Within mTASK, Na₃GaP₂O₈ [C2/m] is found to have a hole effective mass (harmonic mean over directions) of 1.867 m0.

Within DD-r2SCANH, Ba₂Ta₂O₇ [Imma] (under +1.2% shear between [001] and [010]) is found to have a calculated min. direct gap of 5.449 eV.

alpha-GeTe [R3m] (+1% biaxial strain in the (0001) plane) was studied in GLLB-SC, where its calculated electronic band gap equals 0.97 eV. When unstrained GeTe (R3m) is measured, the optical gap is 0.5 eV.

BaInP [P3m1] was studied in DFT (PBEsol) (remark: doubtful: two programs disagree under PBEsol), where its calculated min. direct gap equals 0.750 eV.

Within HSE12, Co₂NiGe₂ [R3m] is found to have a volume per atom of 11.6 Å³ per atom.

Sc₄AgAl₃ [I4/mmm] was studied in PET-OMat-S (machine-learned potential) (remark: doubtful: it relaxed to a cell whose proportions differ from the given one's by over 8%), where its bulk modulus equals 76 GPa.

Zr2Al [I4/mcm] (+1.5% uniaxial strain along [100]) was studied in DFT (PBEsol), where its mean density of states in a window of roughly ±0.2 eV centred on EF equals 1.109 states/eV per atom, its strain energy Es equals 1.068 meV per atom and its uniaxial stress (tension positive) equals 1.192 GPa.

Within LAK, Cu₂Al₃ [P3̄m1] is found to have a mean density of states in a window of roughly ±0.2 eV centred on EF of 0.220 states/eV per atom.

SrBeSbH [P3m1] was studied in AM05, where its static k value equals 14.2.

Within DFT-LDA, Zr₃S₃SeTe₂ [P31m] is found to have a formation energy from the elements of -1.36 eV/atom.

Within DFT (PBEsol), Ti₄SiSn [C2/m] is found to have a wavenumber of the lowest-lying optical phonon at the Brillouin zone centre (negative if imaginary) of 139.5 1/cm, an electron-phonon coupling strength λ of 0.349 and a conduction-electron mean free path at 300 K of 3.845 nm.

Within N12, PRhF₆ [R3̄] is found to have an electron effective mass m* of 5.33 m0.